* NbTaNa2O6 (C2): HSE06@PBE computed bandgap 5.8 eV
* Sn2S3Se (Cm), +1.5% biaxial strain in the (100) plane: MACE-MPA-0+D3(BJ) (machine-learned potential) energy relative to the unstrained structure 5.042 meV per atom, mean in-plane normal stress in the tension-positive convention 2.256 GPa
* AgSbI4 (P3m1): LDA ΔE_f -0.5 eV per atom
* FeCuSr2F9 (P2_1): PBE+U largest atomic spin magnetic moment 4.400 μ_B